Simulation summary

formula  system  theory  remark  result
an N vacancy near the interface of Si3N4 on the polar faces of Al0.25Ga0.75N  5.3 Å into the amorphous Si3N4 from interface 2, the N face, (000-1), of Al0.25Ga0.75N against Si3N4, at a site bonded to 3 Si  HISS  one site in one model; includes a wider rearrangement of the stack; the same calculation in HSE06 missed its lab check  E_t − E_v (+1/-1), Al0.25Ga0.75N 4.39 eV
Ga dangling bond (backed by three N) with added H near the interface of Al2O3 on Al0.25Ga0.75N(0001)  0.8 Å from the Al2O3/Ga-face Al0.25Ga0.75N(0001) interface (interface 1), on the Al0.25Ga0.75N side  DFT-r2SCAN  one site in one model; a lower structure may be missing; the passivant doesn't stay bonded at the defect; the defect moves or rebonds away from this site; the same calculation in HSE06 missed its lab check  E_t − E_v (+2/0), Al0.25Ga0.75N 0.87 eV